Computed values

Zr4CO (space group Pnc2, no. 30) / r2SCAN / Drude plasma energy 2.2 eV / rms electron speed at EF 0.22 ×10⁶ m/s / N_↑(EF) + N_↓(EF) 0.62 per eV per atom / electron–phonon coupling constant λ 0.64 / transport EPC parameter 0.66 / phonon energy ħω where cumulative λtr(ω) reaches λtr/2 19 meV
NiAs-type rhodium monotelluride / PBEsol with spin–orbit coupling / Drude plasma energy 5.5 eV / rms electron speed at EF 0.62 ×10⁶ m/s / ω_log 11 meV / root-mean-square phonon energy ħω_2 weighted by electron–phonon coupling 13 meV / Eliashberg function moment 2∫ω α²F(ω) dω 120 meV² / energy below which phonons contribute 50% of the EPC constant λ 11 meV